Simulation summary

When YMoSe3 (space group P3m1) (+1.5% uniaxial strain along [11-20], other dimensions held) is calculated with PBE+D3(BJ), the ⟨dNN⟩ is 2.559 Å, the d_min(Y–first shell) is 2.739 Å and the largest Y–ligand distance in the first coordination shell is 2.907 Å.
We ran r²SCAN on Ti₂Si₃C₅ (space group P3m1) (lattice parameters set to Hf₂Si₃C₅ values) and found that its ⟨dNN⟩ is 1.981 Å and its Ti-site bond length averaged over the 4 nearest neighbours is 2.063 Å.
We ran GGA-PBEsol on a nanosheet of GeSe (-1% in-plane biaxial strain) and found that its ⟨dNN⟩ is 2.505 Å, its thickness d from the bottommost to the topmost atom is 2.667 Å, its d_min(Ge–first shell) is 2.505 Å and its largest Ge–ligand distance in the first coordination shell is 2.664 Å.
When SnSiO4 (space group C2) (-3% uniaxial strain along [001], other dimensions held) is calculated with GGA-PBE, the ⟨dNN⟩ is 1.706 Å, the d_min(Si–first shell) is 1.621 Å and the largest Si–ligand distance in the first coordination shell is 1.642 Å.
When Sn₂CdSeTe₂ (space group P3m1) (lattice parameters set to Sn₂GeSeTe₂ values) is calculated with GGA-PBEsol, the ⟨dNN⟩ is 2.989 Å and the Cd-site bond length averaged over the 6 nearest neighbours is 2.942 Å.
When LaVO₃ (space group Imma) (lattice parameters set to YVO₃ values) is calculated with GGA-PBEsol, the ⟨dNN⟩ is 2.012 Å and the La-site bond length averaged over the 5 nearest neighbours is 2.456 Å.
We ran r²SCAN on a nanosheet of WS₂ (-0.75% in-plane biaxial strain) and found that its ⟨dNN⟩ is 2.404 Å, its thickness d from the bottommost to the topmost atom is 3.134 Å, its d_min(W–first shell) is 2.404 Å and its largest W–ligand distance in the first coordination shell is 2.404 Å.
When Rb₃CuO₂ (space group P2₁/c) (+4.5% [100]/[010] shear strain) is calculated with GGA-PBEsol, the ⟨dNN⟩ is 2.290 Å, the d_min(Cu–first shell) is 1.792 Å and the largest Cu–ligand distance in the first coordination shell is 1.800 Å.